First-principles data

formula, system, method, remark, binding energy Eb of the tungsten 4f7/2 level with respect to the Fermi energy after calibration to one experimental line [eV], W 4f7/2 BE shift from the substrate signal [eV], "W 4f7/2 XPS shift due to initial-state effects, measured from the substrate's own peak [eV]", final-state contribution to the W 4f7/2 core-level shift relative to the substrate peak [eV]
clean W(110) surface, "surface W atom (bonded to 10 W, and to 2 C of the adsorbate; level with the adsorbate-free surface's top heavy atom) beside intact adsorbed hexafluoroacetylacetone (enol), adsorbate coverage of 0.88 per nm²", r2SCAN ΔSCF on r2SCAN+rVV10 geometries, "its lab check passed, but had no case like this", 30.98, -0.41, -0.33, -0.08